Computed values

Q: What does B3LYP-D4/C-PCM with no outer waters give for the aqueous species Ni(C6H5O3)(H2O)4⁺ (octahedral, triplet, ligand bound by 1 carbonyl O and 1 phenolic O; ligand, in any protonation state: maltolate)?
A: The bond length from Ni to the ligand's phenolic O is 2.015 Å, the bond length from Ni to the ligand's carbonyl O is 2.047 Å, the shortest Ni–Ow bond distance is 2.105 Å and the longest Ni–water bond distance is 2.125 Å.